{"compound": "MnAg₃In₂", "space_group": "Pm", "method": "DFT (r2SCAN)", "modulus of rigidity (G) [GPa]": 32, "Young modulus [GPa]": 86}
{"compound": "Zr₅Sn₄", "space_group": "P6₃/mcm", "method": "DFT (LDA)", "modulus of rigidity (G) [GPa]": 73, "Young modulus [GPa]": 183}
{"compound": "Ir₂Ga", "space_group": "Pm", "method": "DFT (r2SCAN)", "modulus of rigidity (G) [GPa]": 118, "Young modulus [GPa]": 310}
{"compound": "Zr₆GeTa₂O₁₈", "space_group": "C2/c", "method": "DFT (r2SCAN)", "modulus of rigidity (G) [GPa]": 78, "Young modulus [GPa]": 203}
{"compound": "La₆Ir₃O", "space_group": "Cmc2₁", "method": "DFT (r2SCAN)", "modulus of rigidity (G) [GPa]": 14, "Young modulus [GPa]": 38}
{"compound": "Li7Ta11N16", "space_group": "P2/m", "method": "DFT (r2SCAN)", "modulus of rigidity (G) [GPa]": 157, "Young modulus [GPa]": 377}
{"compound": "NaCuCdSiSe4", "space_group": "I-4", "method": "r²SCAN+rVV10", "modulus of rigidity (G) [GPa]": 14, "Young modulus [GPa]": 38}
{"compound": "Re₃Co", "space_group": "P6₃/mmc", "method": "DFT (r2SCAN)", "modulus of rigidity (G) [GPa]": 180, "Young modulus [GPa]": 461}